monoclinic hafnium oxide, Si_Hf–Nb_Hf center, charge +1, C1 symmetry
functional: r2SCAN
mean distance from Si to 3 O neighbours (for the defect's Si): 1.664 Å
net spin moment: 0 μB